At the HSE06 (relaxed in HSE06) level, one F atom replacing one O atom in amorphous In-Zn oxide (In:Zn atomic ratio 1:2) (on a fourfold-coordinated O site with Zn (1.96, 2.03 Å) and In (2.06, 2.46 Å) neighbors in the defect-free host) (remark: a learned potential made the glass; not checked against measurements; one site in one model) shows a Fermi level, counted upwards from the conduction band minimum, at which the ion takes two electrons and parts into a neutral O vacancy and a distant ion (charge +1) of 0.65 eV.

According to HSE06 (relaxed in HSE06), F on O's site in amorphous Ga-Zn oxide (Ga:Zn = 1:5) (at an O site originally bonded to Ga at 1.82 Å, Zn at 1.96 Å, Zn at 2.02 Å, Zn at 2.38 Å) (remark: a learned potential made the glass; not checked against measurements; one site in one model) has a Fermi level, counted upwards from the conduction band minimum, at which the ion takes two electrons and parts into a neutral O vacancy and a distant ion (charge +1) of 0.14 eV.

At the HISS level, F on O's site in amorphous InGaZnO4 (at an O site originally bonded to Ga at 1.82 Å, Zn at 2.01 Å, In at 2.11 Å) (remark: a learned potential made the glass; not checked against measurements; one site in one model; includes a lasting rearrangement of the glass) shows a Fermi level, counted upwards from the conduction band minimum, at which the ion takes two electrons and parts into a neutral O vacancy and a distant ion (charge +1) of 0.00 eV.

At the HSE06 level, one F atom replacing one O atom in amorphous In-Ga oxide (In:Ga atomic ratio 1:2) (O site, d(Ga–O) = 1.81, 1.86 Å and d(In–O) = 2.06 Å in the defect-free cell) (remark: a learned potential made the glass; not checked against measurements; one site in one model) shows a Fermi level, counted upwards from the conduction band minimum, at which the ion takes two electrons and parts into a neutral O vacancy and a distant ion (charge +1) of 0.34 eV.

According to HSE06 (relaxed in HSE06), F on O's site in amorphous In-Ga-Zn oxide (In:Ga:Zn = 1:4:1) (at an O site originally bonded to Ga at 1.81 Å, Ga at 1.87 Å, Zn at 1.94 Å) (remark: a learned potential made the glass; not checked against measurements; one site in one model) has a Fermi level, counted upwards from the conduction band minimum, at which the ion takes two electrons and parts into a neutral O vacancy and a distant ion (charge +1) of 0.22 eV.

At the HSE06 level, fluorine substituting for oxygen in amorphous indium gallium zinc oxide (In:Ga:Zn = 1:2:1) (O site, d(Ga–O) = 1.88, 1.93, 1.98 Å in the defect-free cell) (remark: a learned potential made the glass; not checked against measurements; one site in one model) shows a Fermi level, counted upwards from the conduction band minimum, at which the ion takes two electrons and parts into a neutral O vacancy and a distant ion (charge +1) of 0.86 eV.

At the HISS level, fluorine substituting for oxygen in amorphous indium gallium zinc oxide (In:Ga:Zn = 2:1:3) (on a fourfold-coordinated O site with Zn (1.98, 2.08 Å) and In (2.17, 2.22 Å) neighbors in the defect-free host) (remark: a learned potential made the glass; not checked against measurements; one site in one model) shows a Fermi level, counted upwards from the conduction band minimum, at which the ion takes two electrons and parts into a neutral O vacancy and a distant ion (charge +1) of 0.74 eV.

At the DD-PBE0 level, fluorine substituting for oxygen in amorphous indium gallium zinc oxide (In:Ga:Zn = 1:3:2) (original O-site coordination: 1 Ga + 3 Zn at 1.82, 1.99, 2.00 and 2.02 Å, respectively) (remark: a learned potential made the glass; not checked against measurements; one site in one model) shows a Fermi level, counted upwards from the conduction band minimum, at which the ion takes two electrons and parts into a neutral O vacancy and a distant ion (charge +1) of -0.10 eV.

According to HISS, Cl on O's site in amorphous Ga2O3 (at an O site originally bonded to Ga at 1.81 Å, Ga at 1.87 Å, Ga at 1.92 Å) (remark: a learned potential made the glass; not checked against measurements; one site in one model) has a Fermi level, counted upwards from the conduction band minimum, at which the ion takes two electrons and parts into a neutral O vacancy and a distant ion (charge +1) of -0.97 eV.

At the DD-PBE0 level, one F atom replacing one O atom in amorphous Ga-Zn oxide (Ga:Zn atomic ratio 2:1) (O site, d(Ga–O) = 1.83, 1.94 Å and d(Zn–O) = 2.09 Å in the defect-free cell) (remark: a learned potential made the glass; not checked against measurements; one site in one model) shows a Fermi level, counted upwards from the conduction band minimum, at which the ion takes two electrons and parts into a neutral O vacancy and a distant ion (charge +1) of -0.40 eV.

According to HSE06 (relaxed in HSE06), F on O's site in amorphous In-Ga-Zn oxide (In:Ga:Zn = 3:2:1) (at an O site originally bonded to Ga at 1.86 Å, Ga at 1.95 Å, In at 2.15 Å) (remark: a learned potential made the glass; not checked against measurements; one site in one model; a lower form exists; includes a lasting rearrangement of the glass) has a Fermi level, counted upwards from the conduction band minimum, at which the ion takes two electrons and parts into a neutral O vacancy and a distant ion (charge +1) of 0.87 eV.

At the HSE06 (relaxed in HSE06) level, fluorine substituting for oxygen in amorphous indium gallium zinc oxide (In:Ga:Zn = 1:1:2) (O site originally coordinated by Ga (1.90 Å), two Zn (2.08 and 2.25 Å) and In (2.09 Å)) (remark: a learned potential made the glass; not checked against measurements; one site in one model; includes a lasting rearrangement of the glass) shows a Fermi level, counted upwards from the conduction band minimum, at which the ion takes two electrons and parts into a neutral O vacancy and a distant ion (charge +1) of -0.17 eV.

According to HSE06 (relaxed in HSE06), chlorine substituting for oxygen in amorphous indium gallium zinc oxide (In:Ga:Zn = 5:1:6) (O site, d(O–Zn) = 1.94, 1.97, 2.03 Å and d(O–In) = 2.10 Å in the defect-free cell) (remark: a learned potential made the glass; not checked against measurements; one site in one model; includes a lasting rearrangement of the glass) has a Fermi level, counted upwards from the conduction band minimum, at which the ion takes two electrons and parts into a neutral O vacancy and a distant ion (charge +1) of 1.01 eV.

According to HISS, Cl on O's site in amorphous In-Ga-Zn oxide (In:Ga:Zn = 10:1:1) (at an O site originally bonded to In at 2.15 Å, In at 2.15 Å, In at 2.21 Å, In at 2.21 Å) (remark: a learned potential made the glass; not checked against measurements; one site in one model) has a Fermi level, counted upwards from the conduction band minimum, at which the ion takes two electrons and parts into a neutral O vacancy and a distant ion (charge +1) of -0.31 eV.

At the HSE06 (relaxed in HSE06) level, one F atom replacing one O atom in amorphous Ga-Zn oxide (Ga:Zn atomic ratio 1:2) (on the site of a host O formerly bound to Zn (1.96 Å), Zn (1.97 Å), Zn (1.99 Å) and Zn (2.00 Å)) (remark: a learned potential made the glass; not checked against measurements; one site in one model) shows a Fermi level, counted upwards from the conduction band minimum, at which the ion takes two electrons and parts into a neutral O vacancy and a distant ion (charge +1) of 0.24 eV.

According to DD-PBE0, one F atom replacing one O atom in amorphous In-Ga oxide (In:Ga atomic ratio 3:1) (on the site of a host O formerly bound to In (2.15 Å), In (2.16 Å), In (2.17 Å) and In (2.21 Å)) (remark: a learned potential made the glass; not checked against measurements; one site in one model) has a Fermi level, counted upwards from the conduction band minimum, at which the ion takes two electrons and parts into a neutral O vacancy and a distant ion (charge +1) of 0.63 eV.

According to HSE06 (relaxed in HSE06), fluorine substituting for oxygen in amorphous indium gallium zinc oxide (In:Ga:Zn = 1:3:6) (original O-site coordination: 1 Ga + 3 Zn at 1.87, 1.97, 2.05 and 2.05 Å, respectively) (remark: a learned potential made the glass; not checked against measurements; one site in one model; includes a lasting rearrangement of the glass) has a Fermi level, counted upwards from the conduction band minimum, at which the ion takes two electrons and parts into a neutral O vacancy and a distant ion (charge +1) of 0.46 eV.

At the HSE06 level, fluorine substituting for oxygen in amorphous indium gallium zinc oxide (In:Ga:Zn = 3:1:1) (O site, d(In–O) = 2.03, 2.06, 2.09 Å in the defect-free cell) (remark: a learned potential made the glass; not checked against measurements; one site in one model) shows a Fermi level, counted upwards from the conduction band minimum, at which the ion takes two electrons and parts into a neutral O vacancy and a distant ion (charge +1) of 0.72 eV.

According to r²SCAN, a single F-for-O substitution in amorphous-phase In2O3 (on the site of a host O formerly bound to In (2.06 Å), In (2.13 Å), In (2.21 Å) and In (2.44 Å)) (remark: a learned potential made the glass; not checked against measurements; one site in one model) has a Fermi level, counted upwards from the conduction band minimum, at which the ion takes two electrons and parts into a neutral O vacancy and a distant ion (charge +1) of 0.71 eV.

According to HSE06, Cl on O's site in amorphous In-Ga-Zn oxide (In:Ga:Zn = 4:1:1) (at an O site originally bonded to In at 2.12 Å, In at 2.15 Å, In at 2.17 Å, In at 2.20 Å) (remark: a learned potential made the glass; not checked against measurements; one site in one model; includes a lasting rearrangement of the glass) has a Fermi level, counted upwards from the conduction band minimum, at which the ion takes two electrons and parts into a neutral O vacancy and a distant ion (charge +1) of 0.98 eV.

At the HSE06 (relaxed in HSE06) level, one F atom replacing one O atom in amorphous In-Zn oxide (In:Zn atomic ratio 5:1) (O site, d(In–O) = 2.04, 2.11, 2.15 Å in the defect-free cell) (remark: a learned potential made the glass; not checked against measurements; one site in one model) shows a Fermi level, counted upwards from the conduction band minimum, at which the ion takes two electrons and parts into a neutral O vacancy and a distant ion (charge +1) of 0.88 eV.

According to HSE06 (relaxed in HSE06), one Cl atom replacing one O atom in amorphous In-Zn oxide (In:Zn atomic ratio 1:3) (per-site values, averaged) (remark: a learned potential made the glass; not checked against measurements; some of the neutral vacancies are shallow in r2SCAN, and may ionise in a larger cell) has a Fermi level, counted upwards from the conduction band minimum, at which the ion takes two electrons and parts into a neutral O vacancy and a distant ion (charge +1) of 0.78 eV.

At the HSE06 (relaxed in HSE06) level, one F atom replacing one O atom in amorphous In-Ga oxide (In:Ga atomic ratio 2:1) (O site, d(Ga–O) = 1.92, 1.94 Å and d(In–O) = 2.06 Å in the defect-free cell) (remark: a learned potential made the glass; not checked against measurements; one site in one model; includes a lasting rearrangement of the glass; the glass itself moved as HSE06 relaxed it) shows a Fermi level, counted upwards from the conduction band minimum, at which the ion takes two electrons and parts into a neutral O vacancy and a distant ion (charge +1) of 0.76 eV.